First-principles data

Task: estimate the WC result for Cs4BiTaCl12 (R-3m, #166) (under biaxial strain of -1% in the (0001) plane).
Answer: harmonic mean of the directional hole effective masses 3.212 m_e

Q: What does AM05 give for ordered Sr0.5Ca0.5CuO2 (P4/mmm, #123) (under biaxial strain of -3% in the (110) plane)?
A: The DOS within ~0.2 eV of E_F is 0.183 states/eV per atom, the ΔE vs. the undeformed cell is 18.93 meV/atom and the avg. in-plane stress (+ = tension) is -8.564 GPa.

Q: What does B3LYP give for Sc2AsPO8 (I-4m2) (+1.5% biaxial strain in the (001) plane)?
A: The calculated smallest direct gap is 6.458 eV.

Task: estimate the DFT-LDA result for In5N2As3 (C2, #5).
Answer: ΔE_f -0.11 eV atom⁻¹

Task: estimate the DFT (PBEsol) result for Mg3ZnO4 (Cmmm).
Answer: calculated energy gap 3.32 eV

Q: What does MEAM (force field) give for FeCoNi (I4mm, #107) (at p = 4 GPa)?
A: The volume is 11.1 Å^3/atom.

Task: estimate the PET-OMat-S (machine-learned potential) result for NiAg2 (Immm, #71).
Answer: ΔE_f 0.21 eV atom⁻¹

Task: estimate the PBE+D3 result for Al6Ga2P7N (Cm, #8) (+1.5% [001]/[010] shear strain) (remark: doubtful: it includes the strain energy of another functional's geometry).
Answer: ΔE vs. the undeformed cell 0.554 meV/atom